DFT results

With LDA on rescaled PBEsol geometries, we obtain for a kink in the close-packed ledges of alternating A and B character on the (0001) surface plane of hexagonal Ti in #194 (unreconstructed, from the vicinal (-1 3 -2 18) surface with kinks 7.2 Å apart and terraces 9.0 Å wide, mean of the A and B steps) (remark: the same calculation in r2SCAN+rVV10 missed its lab check; not converged with the slab's thickness or the k-mesh) a kink formation energy Ek of 118 meV, an average thermal kink spacing estimated at 25 °C for non-interacting kinks of 15 nm, an average thermal kink spacing estimated at 200 °C for non-interacting kinks of 2.9 nm and an average thermal kink spacing estimated at 400 °C for non-interacting kinks of 1.4 nm.